Calculated properties

When Ga_As defect near the interface between Al₂O₃ and As-terminated GaAs(001) (6.5 Å into the GaAs from interface 2, the lower As-terminated (001) face of GaAs against Al2O3, at a site bonded to 4 Ga) is calculated with hybrid DFT (HSE06) (remark: one site in one model; one charge is only metastable; not converged with the cell's size; this method missed its lab check), the (+1/0) charge transition level above the VBM of GaAs is -0.04 eV, the distance below the GaAs CBM of the Fermi level at which charge states +1 and 0 have equal formation energy is 1.29 eV, the trap energy E_T − E_V for the +1/0 transition, with respect to the a-Al₂O₃ valence band is 3.65 eV and the trap depth below the conduction band of amorphous Al₂O₃, +1/0 transition is 1.79 eV.